{"formula": "Sr2AgSb", "sg": "Fm-3m", "xc": "WC", "min. optical phonon freq. at Γ (imag. as negative) [cm⁻¹]": 58.80}
{"formula": "Co3Cu8", "sg": "C2/m", "xc": "EAM (force field)", "min. optical phonon freq. at Γ (imag. as negative) [cm⁻¹]": 82.01}
{"formula": "NiSi2", "sg": "Fm-3m", "case": "-0.75% biaxial strain in the (001) plane", "xc": "WC", "min. optical phonon freq. at Γ (imag. as negative) [cm⁻¹]": 314.4}
{"formula": "NbWAl2Rh2", "sg": "Imm2", "xc": "GGA-PBEsol", "min. optical phonon freq. at Γ (imag. as negative) [cm⁻¹]": 25.97}
{"formula": "Eu3Mg4Y", "sg": "P4/mmm", "xc": "GGA-PBEsol", "min. optical phonon freq. at Γ (imag. as negative) [cm⁻¹]": 51.72}
{"formula": "Pb3ZnS2Se2", "sg": "R3m", "xc": "PET-MAD-S 1.6 (machine-learned potential)", "min. optical phonon freq. at Γ (imag. as negative) [cm⁻¹]": -37.02}
{"formula": "Nb2Ir2GaBi", "sg": "I-42d", "xc": "MACE-MPA-0 (machine-learned potential)", "min. optical phonon freq. at Γ (imag. as negative) [cm⁻¹]": 80.28}
{"formula": "Zr3NbCN3", "sg": "Amm2", "xc": "HSE", "min. optical phonon freq. at Γ (imag. as negative) [cm⁻¹]": 119.5}
{"formula": "HfTi2C2", "sg": "P63/mmc", "xc": "MACE-MPA-0 (machine-learned potential)", "min. optical phonon freq. at Γ (imag. as negative) [cm⁻¹]": -44.18}
{"formula": "Hf2FeIr3", "sg": "Cmmm", "xc": "GGA-PBEsol", "min. optical phonon freq. at Γ (imag. as negative) [cm⁻¹]": 77.77}
{"formula": "CO2", "sg": "P42/mnm", "case": "at 1 GPa", "xc": "PBEsol+D3(BJ)-ATM", "min. optical phonon freq. at Γ (imag. as negative) [cm⁻¹]": 105.8}
{"formula": "Co3Ru4Cu5", "sg": "P3m1", "xc": "GGA-PBEsol", "min. optical phonon freq. at Γ (imag. as negative) [cm⁻¹]": 32.28}